{"formula": "Ru₂O₅", "sg": "C2/c", "xc": "r2SCAN", "formation energy [eV per atom]": -1.03}
{"formula": "Mo₂Gd₂O₇", "sg": "I4₁/a", "xc": "r2SCAN+U", "calculated direct band gap [eV]": 1.22}
{"formula": "Mg5CrS6", "sg": "C2/m", "case": "(111) surface, ending in Mg2S2 over MgCrS2, from the bulk band edges", "xc": "HSE06", "electron affinity [eV]": 2.45}
{"formula": "Sr₂CaB₂O₆", "sg": "R3̄m", "case": "Be_B defect", "xc": "r2SCAN with HSE06 band edges", "remark": "further charges may be stable; The perfect crystal gains by a distortion that a defect or a carrier set off in another calculation, so it is probably unstable at 0 K, and these numbers are for the undistorted form", "(0/-) defect level above the top of the valence band [eV]": 1.30, "(0/-) defect level below the bottom of the conduction band [eV]": 3.92}
{"formula": "Sr₂TeAt₂", "sg": "P3̄m1", "xc": "r2SCAN+rVV10", "minimum Sr–Te interatomic distance [Å]": 3.35, "minimum Sr–At interatomic distance [Å]": 3.36}
{"formula": "R-Nb₂O₅", "case": "neutral V_O defect, 4i site at (0.15, 0, 0.51), O-rich conditions", "xc": "r2SCAN", "defect formation enthalpy ΔHf [eV]": 4.28}
{"formula": "HfO2", "sg": "Pca21", "case": "Sc on Hf's site next to Ta on Hf's site", "xc": "r2SCAN", "complex binding energy for Sc_Hf× + Ta_Hf• -> (Sc_Hf–Ta_Hf)• (energy cost of separating the pair) [eV]": 0.11, "complex binding energy for Sc_Hf′ + Ta_Hf• -> (Sc_Hf–Ta_Hf)× (energy cost of separating the pair) [eV]": 0.24, "complex binding energy for Sc_Hf′ + Ta_Hf× -> (Sc_Hf–Ta_Hf)′ (energy cost of separating the pair) [eV]": 0.08, "complex binding energy for Sc_Hf′ + Ta_Hf′ -> (Sc_Hf–Ta_Hf)′′ (energy cost of separating the pair) [eV]": -0.12}
{"formula": "kyanite-type Al2GeO5", "sg": "P-1", "case": "N on O's site, site 2i at 0.25 0.51 0.73", "xc": "HSE06", "remark": "further charges may be stable", "(0/-) defect level above the top of the valence band [eV]": 2.99, "(0/-) defect level below the bottom of the conduction band [eV]": 3.05}
{"formula": "YVO3", "sg": "Pnma", "case": "(100) surface, ending in 2 O over Y", "xc": "r2SCAN+U", "surface energy [J m⁻²]": 1.52}
{"formula": "AuLaBaTeSe₂", "sg": "Cmcm", "case": "Sr_Au defect", "xc": "HSE06", "(+/0) defect level above the top of the valence band [eV]": 1.73, "(+/0) defect level below the bottom of the conduction band [eV]": 0.04}
{"formula": "PdSr₆P", "sg": "C2/m", "xc": "r2SCAN+rVV10", "minimum Sr–P interatomic distance [Å]": 3.00, "minimum Sr–Pd interatomic distance [Å]": 3.01}
{"formula": "ordered crystalline ZnGaInO₄", "case": "Sn hopping between interstitial positions, q=+2", "xc": "r2SCAN", "remark": "r2SCAN's barrier changed by -0.48 eV from the smaller supercell to the larger, so it may not be converged in the cell's size; In r2SCAN a form with the displaced host atom further from the guest, or the host further rearranged, lies up to 0.3 eV below the lowest compact form", "migration barrier Em in the [0 1 0] direction [eV]": 1.52, "activation barrier for migration along the (0 0 1) plane (upper bound) [eV]": 1.56, "3D migration energy Em (upper bound) [eV]": 1.98}
{"formula": "AlH₂P₃O₁₀·2H₂O (100)", "sg": "P2/c", "case": "top layer H, then half a plane of O, H, H, half a plane of O and P", "xc": "r2SCAN+rVV10", "cleavage energy per unit area [meV/Å^2]": 39.6, "unoccupied surface-state position below the conduction band edge [eV]": 0.51, "isotropic part of the surface stress tensor (positive for tension) [N/m]": -0.3}
{"formula": "beta-Ga₂O₃", "sg": "C2/m", "case": "Ca_Ga-Mg_Ga complex", "xc": "PBE0", "remark": "the host may rearrange around Ca_Ga–Mg_Ga(+1)", "(+/0) defect level above the top of the valence band [eV]": 1.05}
{"formula": "L12 InSc₃ (111)", "case": "top layer InSc3, then InSc3", "xc": "r2SCAN", "displacement of surface scandium atoms away from the middle of the slab [Å]": -0.03, "displacement of surface indium atoms away from the middle of the slab [Å]": -0.05}
{"formula": "stannite SnZnCu₂S₄ (101)", "case": "top layer half a plane of Zn, then S, from the bulk band edges", "xc": "r2SCAN", "IP [eV]": 5.09, "experimental value": "SnZnCu2S4 (I-4): ionisation energy 5.28 eV (single crystal, XPS)"}
{"formula": "Sr₃InB₃O₉ (112̄0)", "sg": "R3̄", "case": "top layer SrO, then Sr, from the bulk band edges", "xc": "r2SCAN", "electron affinity [eV]": -0.14}
{"formula": "Ba2Si3O8", "sg": "P21/c", "case": "interstitial Ba", "xc": "HSE06", "remark": "further charges may be stable", "(2+/+) defect level above the top of the valence band [eV]": 5.45, "(2+/+) defect level below the bottom of the conduction band [eV]": 0.85}
{"formula": "BaMoO4", "sg": "C2/m", "case": "(010) surface, ending in half a plane of O over Ba, Mo (out of MoO2), 2 O (out of MoO2), half a plane of O and Ba2Mo2O4, from the bulk band edges", "xc": "r2SCAN", "IP [eV]": 7.26}
{"formula": "wurtzite-stannite HgCu₂SiSe₄", "case": "Cr_Cu defect", "xc": "r2SCAN with HSE06 band edges", "(+/0) defect level above the top of the valence band [eV]": 0.80, "(+/0) defect level below the bottom of the conduction band [eV]": 0.25}
{"formula": "FeSbSe", "sg": "P2₁/c", "case": "P_Se defect, under the most favorable growth conditions for the defect", "xc": "r2SCAN with HSE06 band edges", "E_f(q = 0, EF = E_VBM) [eV]": 0.23, "E_f(q = -1, EF = E_VBM) [eV]": 0.98}
{"formula": "V2Fe3Ge2", "sg": "R3m", "case": "(01-12) surface, ending in Fe over 2 Ge, from the bulk band edges", "xc": "HSE06", "electron affinity [eV]": 3.60}
{"formula": "RuAl₁₋ₓGaₓ (x = 0.767)", "sg": "Pm3̄m", "case": "statistically disordered mixed crystal", "xc": "r2SCAN", "average volume per atom [Å³ per atom]": 13.4}
{"formula": "Ni₂₀Ta₃B₆", "sg": "Fm3̄m", "case": "isolated Al impurity", "xc": "r2SCAN", "remark": "it replaces Ta", "E_sol at the solubility limit [eV]": 0.17, "change in volume on solute incorporation [Å³ per solute atom]": -3.6}